Calculated properties

monoclinic PtSnO4 (platinum tin oxide) (P2/m) was studied in r2SCAN, where its net spin moment equals 0.00 μB/atom.